Simulation summary

1. layered perovskite Sr2TiO4 (Ruddlesden-Popper type) with Ba occupying 1 of the Sr sites in every 4 formula units, stress-free, space group P4mm, the ideal Ruddlesden-Popper cell's axes a ≤ b, single domain at 0 K and fixed strain: DFT-LDA (remark: the same calculation in r2SCAN+rVV10 missed its lab check) b-axis relative permittivity between −1 and +1 MV/cm 76.3, b-axis polarisation at 1 MV/cm relative to zero field 6.67 μC/cm², volumetric capacitive energy density at 1 MV cm⁻¹ along b 3.23 J/cm³
2. outward diffusion of N at the Si-terminated hexagonal MoSi2(10-11) surface, N_sub → N_ads at 1.4 atoms nm⁻², minimum-energy sites, subsurface site taken within the first 2.15 Å: r2SCAN+rVV10 + harmonic transition-state theory on rescaled rev-vdW-DF2 geometries and vibrations (remark: not checked against measurements) base-10 logarithm of the rate constant in s⁻¹ at 200 °C 11.5, base-10 logarithm of the rate constant in s⁻¹ at 300 °C 11.7, base-10 logarithm of the rate constant in s⁻¹ at 400 °C 11.9
3. Σ35 (513)[11-2] symmetric tilt grain boundary in rock-salt TiC: r2SCAN meta-GGA (remark: not checked against measurements) W_sep (to plain, relaxed crystal faces) 5.17 J m-2, ideal brittle fracture energy of the perfect lattice on the GB planes 7.52 J m-2
4. a-InGaZnO4, O atom (bonded to 1 In, 2 Ga and 1 Zn; 2.90 Å from the defect) at an O vacancy (charge +2; the missing O was bonded to 1 In, 1 Ga and 1 Zn; nearest metals Zn at 2.0 Å, Ga at 2.3 Å, In at 2.5 Å, Ga at 3.1 Å and Ga at 3.3 Å): HSE06 on r2SCAN geometries (remark: such values missed their lab check; a learned potential made the glass) ¹⁷O quadrupolar coupling constant C_Q -3.74 MHz
5. V2C in Pbcn, r2SCAN cell and atomic positions, with b > c > a: HSE06 hybrid DFT G/A (ballistic) across (111) 0.338 ×10¹⁵ S/m²
6. Rh in Fm-3m, freestanding (111) thin film (t = 0.88 nm), 4 monolayers: PBEsol on rescaled r2SCAN geometries g(E_F), electronic density of states per atom at the Fermi level 1.61 states/(eV atom)
7. hexagonal La2O3, Zn_La, total spin moment of 2 μB in the +1 charge state and 1 μB in the 0 charge state: HISS (remark: the same atoms are lower as another defect; the host also self-traps holes; from an extrapolated curve; such barriers missed their lab check, and real ones can be far lower) classical barrier for hole capture at charge state 0 (configuration-coordinate diagram) 0.00 eV
8. β-Si3N4(0001) with 6.0 NH2 and 6.0 NH per nm², etch step (*N)2(*NH)SiH + H2O(g) → (*N)2(*NH)Si(OH) + H2(g) (H2O replacing H), 1.50 nm² cell: r2SCAN+rVV10 interatomic distance between the newly bonded Si and O atoms in the product 1.64 Å
9. loss of neutral NH3 from gas-phase Ir(NH3)⁺ to give Ir⁺: ωB97M-V//ωB97X-D3(BJ) (remark: not checked against measurements; a ground state's spin is unsure) ΔE_diss(0 K) 3.12 eV
10. surface reaction HCOOH_ads → HCOO_ads + H_ads on single-crystal Mo(110): harmonic transition-state theory on rev-vdW-DF2 (remark: this method missed its lab check on barriers) log10 k_fwd (s⁻¹) at 200 °C 8.5, log10 k_fwd (s⁻¹) at 300 °C 9.3, log10 k_fwd (s⁻¹) at 400 °C 9.9, log10 of the reverse rate coefficient in s⁻¹ per surface site at 300 °C, for unit coverages of the reacting species -1.6, log10 of the reaction probability per incident gas molecule at 300 °C 0.0
11. Si in Fd-3m, recoiling Si atom, bonded to 4 Si, 144-atom cell at 0 K, kicked along [0.84 -0.49 -1], 15° from pointing at a bonded neighbour, on a line that passes 0.6 Å from the Si atom 2.3 Å ahead, one trajectory after a recoil of 14.3 eV: r2SCAN molecular dynamics primary knock-on atom (PKA) kinetic energy E_k at a simulation time of 3.43 fs 13.28 eV, primary knock-on atom (PKA) kinetic energy E_k at a simulation time of 5.83 fs 10.95 eV, primary knock-on atom (PKA) kinetic energy E_k at a simulation time of 8.54 fs 6.89 eV, primary knock-on atom (PKA) kinetic energy E_k at a simulation time of 12.2 fs 2.57 eV, primary knock-on atom (PKA) kinetic energy E_k at a simulation time of 17.53 fs 1.68 eV, primary knock-on atom (PKA) kinetic energy E_k at a simulation time of 25.08 fs 1.54 eV
12. gas-phase dissociation Si(CH2Ph)Cl3⁻ → Si(CH2Ph)Cl2⁻ + Cl: ωB97M-V//ωB97X-D3(BJ) (remark: not checked against measurements) ΔE_diss(0 K) 2.74 eV
13. AlCl3 adsorbed on α-cristobalite SiO2(101) with 4.9 Cl per nm², molecularly adsorbed at 0.61 per nm²: RPBE-D3//r2SCAN+rVV10 (remark: not checked against measurements) E_ad referenced to 0.5 Al2Cl6 0.13 eV
14. single Ir adatom on 2 ML pseudomorphic Pt/Ir(111): transition-state theory on RPBE with r2SCAN+rVV10's prefactor (remark: not checked against measurements; functionals disagree on its spin; the added element's arrangement is assumed) hopping rate per path in the easiest direction at 25 °C 4.1e+08 s⁻¹, hopping rate per path in the easiest direction at 100 °C 2.1e+09 s⁻¹, hopping rate per path in the easiest direction at 250 °C 1.4e+10 s⁻¹, hopping rate per path in the easiest direction at 400 °C 3.9e+10 s⁻¹
15. self-trapped-hole peroxide center with net charge +2 in amorphous In-Zn mixed oxide ([In]:[Zn] = 1:1), within a few Å of an O site at E_V, initially d(O–Zn) = 1.90, 1.92 Å and d(O–In) = 2.13 Å, E_F = E_C, vs. defect-free film: HISS (remark: a learned potential made the glass; not checked against measurements, and a related check on crystals missed; one site in one model; includes a lasting rearrangement of the glass) formation energy of the defect in the +2 charge state 3.44 eV
16. amorphous HfO2 with 6.7 OH per nm², reaction O-H* + Hf(MeCp)2Me(OMe) → O-Hf(MeCp)2(OMe)* + CH4 (Hf(MeCp)2Me(OMe) = methoxo(methyl)bis(methylcyclopentadienyl)hafnium) at a full inhibitor layer of butanethiol (bound by BuSH + OH* → C4H9S* + H2O; 3.3 per nm²), less one molecule per cell,, 1.19 nm² cell, gas at 10 Pa: transition-state theory on r2SCAN+rVV10 (remark: not checked against measurements; one patch of a glass that a learned potential made; with estimated vibrations) log₁₀ of the Arrhenius prefactor for the surface reaction starting from the adsorbed state, in s⁻¹, at 250 °C 9.5, log10 of the forward rate constant from the adsorbed state (s⁻¹) at 250 °C 5.2
17. gas-phase reaction Si2Cl6 → SiCl4 + SiCl2: ωB97M(2)//PBE0-D3(BJ) (remark: not checked against measurements) ΔH_r(T = 298 K) 135.1 kJ mol⁻¹
18. layer of I adatoms on the (100) surface of TiN with mixed N-Ti termination, surface cell area 1.07 nm²: optB88-vdW//rev-vdW-DF2 (remark: not checked against measurements) adlayer formation energy per adsorbate at 0.9/nm², with gas-phase I2 as the reference state -1.95 eV, adlayer formation energy per adsorbate at 1.9/nm², with gas-phase I2 as the reference state -1.85 eV, adlayer formation energy per adsorbate at 2.8/nm², with gas-phase I2 as the reference state -1.77 eV, adlayer formation energy per adsorbate at 3.7/nm², with gas-phase I2 as the reference state -1.72 eV, adlayer formation energy per adsorbate at 4.7/nm², with gas-phase I2 as the reference state -1.65 eV, adlayer formation energy per adsorbate at 5.6/nm², with gas-phase I2 as the reference state -1.60 eV
19. amorphous In-Ga-Zn oxide (In:Ga:Zn = 1:1:2), O atom (bonded to 1 In, 1 Ga and 2 Zn; 2.70 Å from the defect) at interstitial H (charge +1; as a hydroxyl; nearest metals Zn at 2.2 Å, Zn at 2.4 Å, Zn at 2.5 Å, Ga at 2.5 Å and In at 2.7 Å): HSE06 on r2SCAN geometries (remark: such values missed their lab check; a learned potential made the glass) ¹⁷O quadrupolar coupling constant C_Q 3.44 MHz
20. reaction Ti(N(CH3)2)3(Cp)* → Ti(N(CH3)2)2(Cp)* + N(CH3)2* on Al-terminated γ-TiAl(110): r2SCAN+rVV10//rev-vdW-DF2 (remark: the same calculation in rev-vdW-DF2 missed its lab check; the energy of spin polarization is rev-vdW-DF2's; the slab's lower magnetic state isn't used) transition-state energy relative to the adsorbed reactant 0.74 eV, E_TS relative to the gas-phase reactant -0.40 eV
21. hexagonal wurtzite ZnO, (0001) thin film, in-plane biaxial strain +1%, homogeneous ferroelectric switching along the path through the planar h-BN-like configuration: r2SCAN meta-GGA (remark: the same calculation in r2SCAN+rVV10 missed its lab check; real films switch at far lower fields) intrinsic switching field from the maximum slope of the energy path, forward 23.5 MV/cm, backward intrinsic coercive field (maximum-slope estimate from the switching path) 23.5 MV/cm
22. SiMe3(NHSiMe3) adsorbed on bare MgO(100), molecularly adsorbed at 0.71 per nm²: r2SCAN+rVV10 adsorbate charge state from Bader charge analysis (net charge, electron gain negative) -0.09 e, ΔE_vac on adsorption -0.28 eV
23. Σ9(221)[1-10] STGB in CsCl-type NiAl with Si substituted for Al, number of solute atoms per unit GB area = 1.35 nm⁻²: GGA-PBEsol (remark: not checked against measurements; a lower structure may exist) minimum E_seg with respect to an equivalent bulk NiAl site (negative if bound) -0.38 eV
24. clean Cu(111), (cyclopentadienyl)tris(dimethylamido)hafnium adsorbed on a full inhibitor layer of butyl(dimethylamino)dimethylsilane (bound by SiMe2(nBu)(NMe2) → SiC8H20N* + ½ H2; 1.3 per nm²), at a gas pressure of 10 Pa, in a 1.48 nm² simulation cell: transition-state theory on r2SCAN+rVV10 (remark: not checked against measurements; with estimated vibrations) log10 of the equilibrium fractional coverage by the intact molecule at 250 °C, ignoring reactions -7.1